DFT results

When ordered Hf0.5Ti0.5C (P4/mmm) is calculated with PBEsol, the elastic stiffness c13 is 105.6 GPa, the elastic stiffness c33 is 539.2 GPa, the elastic stiffness c44 is 167.3 GPa, the Hill-averaged Poisson ratio is 0.204, the longitudinal sound velocity v_l (polycrystalline) is 7.296 km s⁻¹ and the transverse elastic wave velocity in the polycrystal is 4.447 km s⁻¹.
We ran PBE on a 2D slab of HfSeS (P3m1) (3 layers thick) (remark: doubtful) and found that its E_vac − E_VBM is 5.62 eV.
We ran r2SCAN+SOC on IrPtSi2 (001) (P2_1/m) (18.1 Å thick) and found that its work function Φ is 4.80 eV.
We ran MACE-MPA-0 (machine-learned potential) on Ru2Si (100) (Pnma) (5.2 Å thick) and found that its specific surface energy is 2.28 J/m^2.
When Li_C in a sheet of C (3.12% Li substitution) is calculated with r2SCAN+rVV10, the net magnetic moment of the simulation cell (spin only) is 3 μB and the largest atomic spin magnetic moment is 0.314 μB.
We ran MACE-MPA-0 (machine-learned potential) on the (010) surface of GaAl (Cm) (5.9 Å film) and found that its specific surface energy is 0.64 J/m^2.
When Sc2O3 (100) (C2/m) (11.3 Å thick) is calculated with PBEsol, the specific surface energy is 1.01 J/m^2.
We ran PBEsol on Sn substituting for In (site 1 of 2) in ZnIn2S4 (I-4) (10% Sn) (remark: doubtful: the moment doesn't fit the electron count, so bands are partly filled on this k-mesh) and found that its net magnetic moment of the simulation cell (spin only) is 0.750 μB and its largest atomic spin magnetic moment is 0.113 μB.
We ran PBEsol on TiGeSi (001) (C2/c) (10.9 Å thick) (remark: doubtful: it includes the strain energy of another functional's geometry) and found that its specific surface energy is 1.95 J/m^2.
When Ge (0001) (P6_3/mmc) (17.4 Å thick) is calculated with r2SCAN+SOC (remark: doubtful: it includes the strain energy of another functional's geometry), the specific surface energy is 0.27 J/m^2. In experiments on Ge (Fd-3m), the surface energy is 1.06 J/m² ({111} implied).
We ran SCAN on ordered W0.5Mo0.5Ge0.5Si1.5 (010) (Amm2) (9.1 Å thick) (remark: doubtful: it includes the strain energy of another functional's geometry) and found that its specific surface energy is 2.31 J/m^2.
When the (100) surface of IrO2 (P42/mnm) (9.1 Å film) is calculated with BLYP, the work function Φ is 5.99 eV.
We ran PBEsol on MgGaN (100) (P4/nmm) (7.9 Å thick) and found that its work function Φ is 3.74 eV.
When MgZnSe2 (R3m) is calculated with HSE06, the computed band gap is 2.77 eV.
We ran PBEsol on Ag2S (010) (Cmcm) (3.5 Å thick) and found that its CBM depth below vacuum is 3.68 eV. When Ag2S (P21/c) is measured, the electron affinity is 3.66 eV.
We ran PBEsol on Cd3SSeTe (100) (Imm2) (6.6 Å thick) and found that its computed band gap is 1.17 eV.